First-principles data

| Compound | Symmetry | System | Functional | Remark | Result |
|---|---|---|---|---|---|
| 4H-silicon carbide | - | magnesium-scandium pair (Mg_Si–Sc_Si), energetically preferred configuration in each charge state | DFT (r2SCAN) | the spin is unsure; not checked against measurements | lowest principal value of the elastic dipole tensor for q = +1, EF = E_VBM (positive = expansive) 15.3 eV; intermediate principal double-force moment of the defect (elastic dipole, positive = expansive), charge +1, Fermi level at the top of the valence band 27.6 eV; elastic dipole tensor, max. principal value (q = +1, EF at VBM, > 0 for expansion) 28.4 eV |
| monoclinic hafnium oxide | #14 | carbon-strontium pair (C_O–Sr_Hf), energetically preferred configuration in each charge state | DD-r2SCAN | not checked against measurements | lowest principal value of the elastic dipole tensor for q = -2, EF = E_VBM (positive = expansive) 18.8 eV; intermediate principal double-force moment of the defect (elastic dipole, positive = expansive), charge -2, Fermi level at the top of the valence band 22.0 eV; elastic dipole tensor, max. principal value (q = -2, EF at VBM, > 0 for expansion) 33.5 eV |
| w-aluminum nitride | - | lithium-yttrium pair (Li_Al–Y_Al), energetically preferred configuration in each charge state | DD-r2SCAN | not checked against measurements | lowest principal value of the elastic dipole tensor for q = -2, EF = E_VBM (positive = expansive) 0.5 eV; intermediate principal double-force moment of the defect (elastic dipole, positive = expansive), charge -2, Fermi level at the top of the valence band 34.2 eV; elastic dipole tensor, max. principal value (q = -2, EF at VBM, > 0 for expansion) 35.3 eV |